Within r2SCAN, CaBi2O6 (P4_2/mnm, No. 136) is found to have a bulk modulus of 123 GPa.
Within r2SCAN, AgCuAl2O4 (P-6m2, No. 187) is found to have a bulk modulus of 181 GPa.
Mn3CoAlGe (P4mm, No. 99) was studied in r2SCAN, where its bulk modulus equals 85 GPa.
Within r2SCAN, Fe3Co4In (Im-3m, No. 229) is found to have a bulk modulus of 187 GPa.
KBi2 (C2/m, No. 12) was studied in r2SCAN+rVV10, where its bulk modulus equals 20 GPa.
LaMnRuO6 (P312, No. 149) was studied in r2SCAN+rVV10, where its bulk modulus equals 158 GPa.
HgSeS3 (P3_1, No. 144) was studied in r2SCAN, where its bulk modulus equals 16 GPa.
Within r2SCAN, low-temperature orthorhombic La2CuO4 is found to have a bulk modulus of 135 GPa. Experimentally, La2CuO4 (Cmce) has a bulk modulus of 113 GPa (single crystal, 297 K, from measured elastic stiffnesses, parallelepiped resonance).
Within r2SCAN, Ni4AlSi3 (P-6m2, No. 187) is found to have a bulk modulus of 191 GPa.
Within r2SCAN, ScMnFe (Cmcm) is found to have a bulk modulus of 72 GPa.
Within r2SCAN, Ti4Ta3Mn (Im-3m, No. 229) is found to have a bulk modulus of 132 GPa.
Within r2SCAN, Hf2MnCo (Fm-3m, No. 225) is found to have a bulk modulus of 163 GPa.